Calculated properties

## AgCuN (P63/mmc), started as P63/mmc
PET-OMAD-S (machine-learned potential) results
atomic volume: 12.4 A^3/atom